Computed values

Crystal & Space group & Method & Longitudinal piezoelectric e constant maximised over direction [C/m2] & Effective d33 along the optimum direction [pC/N] & max. shear d coefficient [pC/N] & Hydrostatic piezoelectric strain coefficient (magnitude) [pC/N] & Maximum longitudinal g coefficient [mV m/N] & Largest electromechanical coupling k_t² [%] \\
\hline
lithium chromium pyrophosphate (LiCrP2O7) & #4 & r2SCAN+U and HSE06 & 0.34 & 2.4 & 3.5 & 3.5 & 43.7 & 1.5 \\
Sr2InTiS5 (strontium indium titanium sulfide) & #36 & r2SCAN and HSE06 & 0.69 & 9.5 & 7.6 & 8.5 & 72.2 & 4.8 \\
Ga2SbAs & I-42d & r2SCAN+rVV10 and r2SCAN & 0.27 & 2.6 & 4.5 & 0.0 & 19.2 & 0.4 \\
silver mercury iodide (Ag2HgI4) & #82 & r2SCAN+rVV10 and r2SCAN & 0.37 & 23.8 & 44.7 & 0.0 & 260 & 5.5 \\
HoAgSe2 (holmium silver selenide) & #19 & DFT (r2SCAN) & 0.05 & 1.1 & 5.2 & 0.0 & 7.4 & 0.0 \\
bismuth telluride chloride (BiTeCl) & #186 & r2SCAN+rVV10 and r2SCAN & 0.32 & 9.1 & 14.4 & 13.5 & 117 & 4.5 \\
AgHg2GaS4 & I-42m & DFT (r2SCAN) & 0.69 & 14.6 & 31.9 & 0.0 & 85.5 & 3.1 \\
Co3FeSe4 (cobalt iron selenide) & #8 & r2SCAN+U and HSE06 & 0.30 & 6.4 & 11.9 & 3.1 & 77.0 & 1.8 \\
germania (GeO2) & #33 & DFT (r2SCAN) & 0.41 & 8.7 & 14.4 & 5.6 & 167 & 6.5 \\
Al1 Bi1 O6 Te1 & #149 & DFT (r2SCAN) & 0.04 & 0.1 & 0.9 & 0.0 & 0.3 & 0.0 \\
stillwellite-type BaBAsO5 & - & DFT (r2SCAN) & 0.15 & 1.8 & 4.3 & 0.0 & 23.5 & 0.2 \\
intermetallic MgTiNi2Bi2 & #122 & DFT (r2SCAN) & 0.32 & 3.0 & 5.3 & 0.0 & 10.2 & 0.2 \\
SrSn3S4 & Pm & r2SCAN+rVV10 and r2SCAN & 0.52 & 13.4 & 20.5 & 7.4 & 56.5 & 2.0 \\
F6 O1 Sn4 & #19 & DFT (r2SCAN) & 0.14 & 7.0 & 22.1 & 0.0 & 64.2 & 0.7 \\
Ag3F4 & I-42d & r2SCAN and HSE06 & 0.11 & 6.6 & 13.9 & 0.0 & 60.8 & 0.1 \\
MgHg2Cd2Se5 & I-4m2 & r2SCAN+rVV10 and r2SCAN & 0.35 & 8.2 & 14.7 & 0.0 & 65.5 & 1.2 \\